Simulation summary

| Crystal | Space group | System | Method | Result |
|---|---|---|---|---|
| CaAuSn | Imm2 | - | r²SCAN | net magnetization 0.00 Bohr magnetons per atom |
| Th2SnN2Br | P4/nmm | no spin | r²SCAN | volume per atom 22.7 Å^3/atom |
| pyrochlore Lu2Ti2O7 | - | - | HSE06 | volume per atom 11.3 Å^3/atom |
| LuSc(BO3)2 | R-3 | - | r²SCAN | volume per atom 10.6 Å^3/atom |